[r2SCAN] Re2AlSi [P4/mmm]: net moment = 0.0 μB/atom
[r2SCAN+rVV10] ZrNiH4 [I41/a]: net moment = 0.0 μB/atom
[r2SCAN+rVV10] Cu2ICl [P-3m1]: net moment = 0.0 μB/atom
[r2SCAN+rVV10] NaAlI4 [I-4]: net moment = 0.0 μB/atom
[r2SCAN] Na2SrZrF8 [I422]: net moment = 0.0 μB/atom
[rev-vdW-DF2] α-SnS [Pnma]: net moment = 0.0 μB/atom
[HSE06] Li2AgAs [F-43m]: net moment = 0.0 μB/atom
[r2SCAN] K2Pb2Si2O7 [P-3m1]: net moment = 0.0 μB/atom
[r2SCAN+rVV10] Rb2CdIn4As [P4mm]: net moment = 0.0 μB/atom
[r2SCAN] Ca2YO3 [C2/m]: net moment = 0.0 μB/atom
[PBEsol] barium gallate (BaGa2O4) [I-4]: net moment = 0.0 μB/atom
[r2SCAN] Ca2Ti3O8 [Cmm2]: net moment = 0.0 μB/atom
[PBEsol] RuOsAu3Al3 [P4mm]: net moment = 0.0 μB/atom
[r2SCAN] BaNdGaO4 [P212121] (remark: 4f moments left out): net moment = 0.0 μB/atom
[r2SCAN] CaSc2O4 [Fd-3m]: net moment = 0.0 μB/atom
[r2SCAN] PbFeO3 [I4mm]: net moment = 0.0 μB/atom